Simulation summary

## BaCaMg4As4 (Cmmm)
DFT-HSE06 results
theoretical E_gap: 1.00 eV

## ordered Ga2.5Al0.5NP2 (P3m1)
DFT-r2SCAN results
theoretical E_gap: 0.00 eV

## Al6Si5 (R-3c)
vdW-DF3-opt2 results
theoretical E_gap: 0.60 eV

## CuAu-type IrNb
DFT-HSE06 results
theoretical E_gap: 0.00 eV
observed: IrNb (phase not stated): band gap = 0 eV (a metal, no gap)

## anti-CdI2-type ditantalum carbide, -4.5% (10-10) biaxial strain, out-of-plane dimension fixed
SCAN results
theoretical E_gap: 0.00 eV
observed: unstrained Ta2C (P-3m1): band gap = 0 eV (a metal, no gap)

## ScHfAu4Si2 (Amm2)
optB88-vdW results
theoretical E_gap: 0.00 eV

## dicalcium ruthenate (Cmce), 4 GPa
DFT-r2SCAN results
theoretical E_gap: 0.00 eV

## ScAg2InS4 (P2/m), on the lattice of ScAg2BiS4
DFT-r2SCAN results
theoretical E_gap: 0.38 eV

## Rh2Si2U (Fmmm), (110)-plane biaxial strain: +1.5%
DFT-HSE06 results
theoretical E_gap: 0.00 eV

## Ge4Ni3SnY2 (P-4m2), at the lattice parameters of Y2Ni3AlGe4
DFT-HSE06 results
theoretical E_gap: 0.00 eV

## C4H8N10O8 (P-1), 6 GPa
HSEsol results
theoretical E_gap: 3.53 eV

## Ag2BiSbO4 (C2)
evGW0@PBEsol results
theoretical E_gap: 2.07 eV

## ordered Mg0.4Cd0.4Zn0.2Te (R3m)
SCAN+rVV10 results
theoretical E_gap: 0.00 eV

## Sc2SnN (P63/mmc)
DFT-HSE06 results
theoretical E_gap: 0.00 eV

## C6H8N2 (P21/c), 1.5 GPa
GW (G₀W₀@r²SCAN) results
theoretical E_gap: 5.02 eV

## MnTe4Ti (C2/m), 2 GPa
MS1 results
theoretical E_gap: 0.00 eV